DFT results

At the r2SCAN level, AlPrSi (space group I4$_{1}$md, #109) shows a width of the hyperbolic range of photon energy of 0.00 eV, a chroma C* of 8, a lightness L* of 77, a redness a* of -1, a yellowness b* of 7 and a share of sunlight that a flat surface absorbs of 46 %.
According to Boltzmann equation in r²SCAN+rVV10, BiSbTe$_{4}$Tl$_{2}$ (space group P2/m, #10) has a share of the lattice thermal conductivity that is tunnelling between modes at 300 K by the Boltzmann equation in r2SCAN of 19.00 %, a ratio of the best direction's lattice thermal conductivity to the worst's at 300 K by the Boltzmann equation in r2SCAN of 1.42, a lattice thermal conductivity in its worst direction at 300 K by the Boltzmann equation in r2SCAN of 0.82 W/(m K), a mean width of the phonons, as a share of their frequency, at 300 K by the Boltzmann equation in r2SCAN of 5.60 % and a mean lattice thermal conductivity at 300 K by the Boltzmann equation in r2SCAN of 1.04 W/(m K).
At the r2SCAN level, the (001) surface of Fe3Ir4 (space group I4/mmm) shows a surface energy of 2.92 J/m2.
According to r²SCAN+rVV10, a (111)-oriented surface of Au$_{4}$In$_{3}$Sn (space group Pmm2, #25) has a surface energy of 0.80 J/m2.
At the HSE06 level, Be$_{2}$MgSe$_{3}$ (space group Cmc2$_{1}$, #36) shows an energy of formation of -1.07 eV/atom.
At the G0W0@r²SCAN, with spin-orbit coupling where it matters, averaged at 300 K, over all directions level, Ag2GaBS4 (space group I-4) shows a mean hole mass by G0W0 of 1.022 mₑ.
At the PBEsol level, CoHf$_{2}$In (space group P4/mmm, #123) shows an energy of formation of -0.27 eV/atom.
According to G0W0@r²SCAN, with spin-orbit coupling where it matters, at 300 K, chalcopyrite MgSnAs2 (space group I-42d) has a density-of-states mass of the electrons by G0W0 of 0.10 mₑ.
According to r²SCAN+rVV10, Li$_{2}$S$_{3}$Sn (space group C2/c, #15) has a net moment of 0.00 μB/atom.
According to r²SCAN+rVV10, a (201)-oriented surface of N (space group P4$_{2}$/mnm, #136) has a surface energy of 0.05 J/m2.
According to r2SCAN, Bi$_{2}$OsSc$_{6}$ (space group P$\bar{6}$2m, #189) has a bulk modulus of 75 GPa.
At the r²SCAN+rVV10 level, InSe$_{6}$Ti$_{3}$ (space group Cm, #8) shows a ratio of the second-greatest to the greatest of the three principal plasma energies of 0.99, a share of sunlight that a flat surface absorbs of 62 %, a transmittance of daylight through a film 10 nm thick of 54 %, a plasmonic quality −ε1/ε2 at 1550 nm of 0.00, a reflectance at 1550 nm of 43 % and a contrast of the reflectance between polarisations at 1550 nm of 6 points.